Sc6AlN7 [I4/mmm]
functional: DFT (r2SCAN)
volume: 11 Å³ per atom

ScIn2Al2Sb5 [R3m]
functional: PET-OMAD-S (machine-learned potential)
remark: without LO-TO splitting
highest zone-center phonon frequency: 310 cm⁻¹

BaSrZr2O6 [Amm2], (100) plane strained biaxially by -2%
functional: rigid-ion Morse (force field)
volume: 14 Å³ per atom

rutile MoO2, (110) plane strained biaxially by -1.5%
functional: hybrid DFT (HSE06)
density of states within about 0.2 eV of the Fermi level: 0.084 states/eV per atom
spin polarisation near the Fermi level: 100 %
largest spin moment on one atom: 1.395 μB

HfTaSe3Te [Pm]
functional: rVV10
computed band gap: 0.0 eV

BiSH [P3m1], in the BiSF lattice
functional: BLYP+D3
computed band gap: 1.1 eV

Ti2GaC [R3m]
functional: hybrid DFT (HSE06)
volume: 14 Å³ per atom

Fe4PtPd3 [P4/mmm]
functional: EAM (force field)
remark: without LO-TO splitting
highest zone-center phonon frequency: 242 cm⁻¹

LaInH6 [R-3m]
functional: MACE-MPA-0 (machine-learned potential)
remark: without LO-TO splitting
highest zone-center phonon frequency: 1404 cm⁻¹

SrAu2GeS2Se2 [P1]
functional: DFT (PBEsol)
remark: doubtful: it relaxed to a cell whose proportions differ from the given one's by over 8%
volume: 25 Å³ per atom

Hf8NiCo3 [P4/mmm], (001) plane strained biaxially by +2.25%
functional: DFT (r2SCAN)
volume: 18 Å³ per atom

Pd3FePt4 [P4/mmm]
functional: hybrid DFT (HSE06)
formation energy: -0.2 eV per atom